Calculated properties

Crystal  Symmetry  Case  Method  Remark  Result
Ge3NZr5  P63/mcm, #193  -  MS0  -  density of states N(E) averaged over approximately E_F ± 0.4 eV 0.437 states/eV per atom
Ca-Cu-Sn compound CaCuSn  P31m, #157  neutral calcium interstitial, supercell of 27 atoms  rev-vdW-DF2  -  density of states N(E) averaged over approximately E_F ± 0.4 eV 0.457 states/eV per atom
Ag3AuCu2Ga4  Amm2  -  r2SCAN+SOC  -  density of states N(E) averaged over approximately E_F ± 0.4 eV 0.290 states/eV per atom
Fe-Co-Al compound FeCo4Al5  P4/mmm, #123  neutral cobalt vacancy (site 1 of 2), supercell of 40 atoms  r2SCAN  doubtful  density of states N(E) averaged over approximately E_F ± 0.4 eV 0.377 states/eV per atom; spin polarisation of the electronic states near the Fermi level -14.69 %; total spin magnetic moment of the cell 5.641 μB; highest spin magnetic moment among all atomic sites 2.275 μB
Ti-Mo-Al compound TiMo2Al2  P4/mbm, #127  neutral boron at an interstitial site, supercell of 30 atoms  r2SCAN-L  -  density of states N(E) averaged over approximately E_F ± 0.4 eV 0.495 states/eV per atom
Pt-Al compound Pt5Al  P4/mmm, #123  -  PBEsol  -  density of states N(E) averaged over approximately E_F ± 0.4 eV 0.987 states/eV per atom
titanium gold nitride (Ti3AuN)  Pm-3m, #221  neutral gold vacancy, supercell of 35 atoms  PBEsol  -  density of states N(E) averaged over approximately E_F ± 0.4 eV 0.937 states/eV per atom; total spin magnetic moment of the cell 0.000 μB; highest spin magnetic moment among all atomic sites 0.000 μB
plutonium osmium boride (PuOsB4)  Cmmm, #65  neutral boron interstitial, supercell of 24 atoms  LDA  not the ground state  density of states N(E) averaged over approximately E_F ± 0.4 eV 0.891 states/eV per atom; spin polarisation of the electronic states near the Fermi level 70.17 %; total spin magnetic moment of the cell 17.45 μB; highest spin magnetic moment among all atomic sites 4.089 μB
CeNiSb2  P4/nmm  neutral Ni vacancy, 32-atom cell  AM05  -  density of states N(E) averaged over approximately E_F ± 0.4 eV 2.710 states/eV per atom
Sr3Mg3Ga8  C2/m  -  MS-B86bl  -  density of states N(E) averaged over approximately E_F ± 0.4 eV 0.312 states/eV per atom
Co3Ir3Rh3TaV2  P-1, #2  -  BLYP  -  density of states N(E) averaged over approximately E_F ± 0.4 eV 0.900 states/eV per atom
manganese iron zinc nitride (MnFe2ZnN)  P4/mmm, #123  -  r2SCAN  -  density of states N(E) averaged over approximately E_F ± 0.4 eV 0.510 states/eV per atom; spin polarisation of the electronic states near the Fermi level -64.34 %; highest spin magnetic moment among all atomic sites 3.226 μB
Pd-Ni-Al compound Pd4NiAl5  P4/mmm, #123  indium-on-aluminum substitution (site 1 of 3), substituted fraction x = 1/20  r2SCAN+rVV10  -  density of states N(E) averaged over approximately E_F ± 0.4 eV 0.332 states/eV per atom
nickel platinum bismuth oxide (NiPtBi2O8)  P2/m, #10  -  PBEsol  -  density of states N(E) averaged over approximately E_F ± 0.4 eV 0.371 states/eV per atom; spin polarisation of the electronic states near the Fermi level -9.77 %; highest spin magnetic moment among all atomic sites 0.790 μB
Rh-Pd-In compound RhPd2In4  I4/mmm, #139  -  HSE06  -  density of states N(E) averaged over approximately E_F ± 0.4 eV 0.380 states/eV per atom
Sr-Ca-Zn compound SrCa3Zn8  Cm, #8  -  PBEsol  -  density of states N(E) averaged over approximately E_F ± 0.4 eV 0.539 states/eV per atom
Zr3Nb2MoN6  P-6m2  O substituting for N (site 2 of 3), 4.17% O  HSEsol  -  density of states N(E) averaged over approximately E_F ± 0.4 eV 0.312 states/eV per atom
vanadium molybdenum nitride (V3Mo5N8)  P-6m2, #187  indium-on-molybdenum substitution (site 1 of 3), 20% In-doped  HSE06  -  density of states N(E) averaged over approximately E_F ± 0.4 eV 0.296 states/eV per atom; spin polarisation of the electronic states near the Fermi level 8.41 %; total spin magnetic moment of the cell 3.066 μB; highest spin magnetic moment among all atomic sites 1.556 μB
zirconium titanium niobium nitride (ZrTiNbN3)  C2/c, #15  neutral antisite zirconium on the niobium sublattice, supercell of 36 atoms  r2SCAN  -  density of states N(E) averaged over approximately E_F ± 0.4 eV 0.395 states/eV per atom
YNi5B2  Immm  neutral B vacancy, 32-atom cell  PBEsol  -  density of states N(E) averaged over approximately E_F ± 0.4 eV 0.594 states/eV per atom
W-Pt-Al compound W2PtAl3  R-3m, #166  -  PBEsol  -  density of states N(E) averaged over approximately E_F ± 0.4 eV 0.405 states/eV per atom; isotropic shear modulus μ (Hill approximation) 126.8 GPa; polycrystalline Young's modulus (Hill) 316.2 GPa; stiffness matrix element C11 355.6 GPa; stiffness matrix element C12 113.1 GPa; stiffness matrix element C13 119.4 GPa
Hf3PTe3  P21/m, #11  selenium-on-tellurium substitution (4-fold site), substituted fraction x = 1/12  r2SCAN+D3(BJ)-ATM+SOC  -  density of states N(E) averaged over approximately E_F ± 0.4 eV 0.344 states/eV per atom
yttrium aluminum nitride (Y3AlN)  Cmcm, #63  -  PBEsol  -  density of states N(E) averaged over approximately E_F ± 0.4 eV 0.722 states/eV per atom
Sc-Pt-Cu compound Sc6PtCu5  Cmmm, #65  -  HSE06  -  density of states N(E) averaged over approximately E_F ± 0.4 eV 0.519 states/eV per atom
As2HfP2Ti3  P3m1, #156  -  HSE06  -  density of states N(E) averaged over approximately E_F ± 0.4 eV 0.275 states/eV per atom
Mn-Au-Cu compound MnAuCu6  P-6m2, #187  neutral copper vacancy (site 1 of 2), supercell of 24 atoms  PBEsol  not the ground state  density of states N(E) averaged over approximately E_F ± 0.4 eV 0.450 states/eV per atom; spin polarisation of the electronic states near the Fermi level -30.71 %; total spin magnetic moment of the cell 11.72 μB; highest spin magnetic moment among all atomic sites 3.765 μB
strontium magnesium germanide (SrMg4Ge3)  P4/mmm, #123  -  HSE03  -  density of states N(E) averaged over approximately E_F ± 0.4 eV 0.135 states/eV per atom
ytterbium silicide (YbSi3)  I4/mmm, #139  neutral hydrogen at an interstitial site, supercell of 64 atoms  r2SCAN+D3(BJ)  -  density of states N(E) averaged over approximately E_F ± 0.4 eV 0.714 states/eV per atom
V-Ru-Ga compound V5RuGa2  P-4m2, #115  neutral oxygen at an interstitial site, supercell of 32 atoms  r2SCAN+D3(BJ)-ATM  -  density of states N(E) averaged over approximately E_F ± 0.4 eV 0.807 states/eV per atom
Rh-Cu-Al compound Rh4CuAl3  Pmmm, #47  lithium-on-copper substitution, substituted fraction x = 1/4  r2SCAN+rVV10  -  density of states N(E) averaged over approximately E_F ± 0.4 eV 0.360 states/eV per atom
eta2-AlCu  C2/m, #12  mercury-on-aluminum substitution (next to 5 Al and 6 Cu), substituted fraction x = 1/15  mBEEF  -  density of states N(E) averaged over approximately E_F ± 0.4 eV 0.193 states/eV per atom
PdCr2Te4  I41/amd  -  r2SCAN  -  density of states N(E) averaged over approximately E_F ± 0.4 eV 0.540 states/eV per atom; spin polarisation of the electronic states near the Fermi level -4.01 %; highest spin magnetic moment among all atomic sites 3.232 μB